zinc-blende BP (F-43m), Na on B's site; r2SCAN with HSE06 band edges (remark: a charge may not be stable); charge-state transition level (+2/+1) referenced to the VBM: 0.15 eV; charge-state transition level (+2/+1) under the CBM: 1.81 eV; charge-state transition level (−1/−2) referenced to the VBM: 1.95 eV; charge-state transition level (−1/−2) under the CBM: 0.02 eV
a-InGaZnO4, Ga atom (bonded to 4 O; 3.99 Å from the defect) at an O vacancy holding one H (charge +1; as H on metal; the missing O was bonded to 1 In, 1 Ga and 2 Zn; nearest metals Ga at 2.0 Å, Zn at 2.2 Å, Zn at 2.4 Å, In at 3.0 Å and Ga at 3.1 Å); LAK on r2SCAN geometries (remark: such values missed their lab check; a learned potential made the glass); C_Q (e²qQ/h) of ⁷¹Ga: -14.5 MHz
atomic F adsorbed on bare hexagonal La2O3(0001), at an adsorbate coverage of 0.83 per square nanometre; r2SCAN+rVV10; net atoms-in-molecules (Bader) charge on the adsorbate: -0.81 e; E_vac(after adsorption) − E_vac(before adsorption): 0.15 eV; adsorbate magnetic moment, Hirshfeld spin analysis, magnitude: 0.01 μB
Si(111), with one H on each top Si atom, etch step (*Si)SiH2(OH) + HF(g) → *SiH + SiH2F(OH)(g) (HF breaking the last Si-Si back bond), 1.15 nm² cell; transition-state theory on r2SCAN+rVV10 (remark: this method missed its lab check on barriers); log10 of the rate in s⁻¹ at which a free site reacts over the barrier with the gas at 1 Torr, 25 °C: -14.5; log10 of the rate in s⁻¹ at which a free site reacts over the barrier with the gas at 1 Torr, 250 °C: -7.2; log10 of the rate in s⁻¹ at which a free site reacts over the barrier with the gas at 1 Torr, 600 °C: -3.3; log10 of the first-order rate constant in s⁻¹ for reaction of the adsorbed reactant at 25 °C: -11.2; log10 of the first-order rate constant in s⁻¹ for reaction of the adsorbed reactant at 250 °C: -1.3; log10 of the first-order rate constant in s⁻¹ for reaction of the adsorbed reactant at 600 °C: 4.0